compound; space group; system; method; remark; result
Hf5NbC6; C2/m; (10-1) surface, ending in Hf5NbC6 over Hf5NbC6; r²SCAN; -; electron work function 3.76 eV
zinc-blende InSb; F-43m; Sb vacancy, in the growth that favours it most; r²SCAN+rVV10 with HSE06 band edges; further charges may be stable; "defect formation energy of the +1 charge state for E_F at the valence band edge 1.91 eV; defect formation energy of the -1 charge state for E_F at the valence band edge 2.71 eV"
Sr₂TaN₃; No. 36; Tb on the Sr site, under the most favorable growth conditions for the defect; r²SCAN with HSE06 band edges; further charges may be stable; defect formation energy of the +1 charge state for E_F at the valence band edge -2.04 eV
ordered Si₀.₅Ge₀.₅; -; migration of the Sn interstitial, ordered zinc-blende, q=+2; RPA+ on r²SCAN's orbitals; "In r2SCAN, at the highest saddle, a mostly empty level lies below the host's valence edge, so the defect may not quite hold this charge there; At the highest saddle the closed shell isn't the lowest electronic state; r2SCAN's gap at that k-point is only 0.16 eV in one structure, and the RPA is unsure at small gaps"; three-dimensional diffusion barrier 1.56 eV
In₂Mo₃O₁₂; No. 60; (100) slab, outermost layer O, subsurface O and MoO; r²SCAN; -; O surface-atom displacement along the outward normal, referenced to the slab center -0.11 angstrom
AgZnAsO4; I-4; Mn on Zn's site; HSE06; -; "charge-state transition level (+/0) referenced to the VBM 0.56 eV; charge-state transition level (+/0) under the CBM 2.25 eV"
CsAsSe2; Pbca; Se vacancy, site 8c at 0.14 0.03 0.42, in the growth that favours it most; r²SCAN+rVV10 with HSE06 band edges; further charges may be stable; "defect formation energy of the +1 charge state for E_F at the valence band edge 0.62 eV; defect formation energy of the 0 charge state for E_F at the valence band edge 1.14 eV"
L10 FePt; P4/mmm; neutral Pt vacancy, Pt-rich; r²SCAN; -; "defect formation energy without geometry optimisation 2.53 eV; net magnetic moment change Δμ 0.3 μB"
MgGe₂O₅; No. 2; (001) slab, outermost layer half a layer of GeO₂, subsurface O, from the bulk band edges; r²SCAN; -; electron affinity χ 4.07 eV
ordered Y₂Mg₀.₅Zn₀.₅Ag; No. 166; (101̄1) slab, outermost layer half a layer of Mg, subsurface Y; r²SCAN; -; γ_surf 1.16 J/m^2
LaV₃O₉; No. 11; F on the O site, Wyck. 4f, x/a = 0.28, y/b = 0.11, z/c = 0.78; r²SCAN with HSE06 band edges; -; emission FWHM at 300 K for hole capture in charge state 0 0.64 eV
Sr₃La(CN₂)₂F₅; No. 8; migration of the Sr interstitial, ion charge: 2, path: the easiest; HSE06 on a learned potential's paths; -; migration barrier 0.93 eV